With PBEsol, we obtain for a neutral Y antisite on the In site (Y_In) (site 1 of 2) in In₂N₆Sc₃Y [P3m1] (supercell size: 48 atoms, reference: pure elements) an E_f of -3.90 eV. Calculations on a C atom occupying a P lattice site (C_P) (site 1 of 4) in ordered InP₀.₅As₀.₅ [R3m] (substituted fraction x = 1/12) with LDA (remark: doubtful: it includes the strain energy of another functional's geometry) yield a ΔE_sub of 3.46 eV.